- amorphous HfO2 on an amorphous SiO2 substrate, Hf atom (bonded to 7 O at 1.96 to 2.40 Å; bonded to the added O; 0.1 Å into the amorphous SiO2 from the interface) at interstitial O (charge -2; 1.4 Å into the amorphous SiO2 from the interface) in a stack: hybrid DFT (HSE06) (remark: one small model of the interface; includes a wider rearrangement of the stack) q_Hf (IAO, ground state) 1.61 e